Calculated properties

When the reaction O-H* + Ru(EtCp)2 → O-Ru(EtCp)* + EtCpH (Ru(EtCp)2 = bis(ethylcyclopentadienyl)ruthenium) at a full inhibitor layer of (diethylamino)trimethylsilane (bound by SiMe3(NEt2) + H* → SiC3H9* + C4H11N; 2.8 per nm²), less one molecule per cell, on amorphous SiO₂ surface with an OH density of 4.1 nm⁻² (A = 1.45 nm² per cell) is calculated with r2SCAN+rVV10 (remark: one patch of a glass that a learned potential made; the slab has a lower form), the atoms-in-molecules (AIM) charge of the reacting O atom at the transition state is -1.44 e, the atoms-in-molecules (AIM) charge of the reacting H atom at the transition state is 0.43 e, the atoms-in-molecules (AIM) charge of the reacting Ru atom at the transition state is 0.81 e and the atoms-in-molecules (AIM) charge of the reacting C atom at the transition state is -0.18 e.